First-principles data

rubidium potassium indium chloride (RbK2InCl4) in P2/m, #10, ε_biax = +1.5% in the (001) plane, all other strains zero
functional: DFT (PBEsol)
calculated energy band gap: 3.32 eV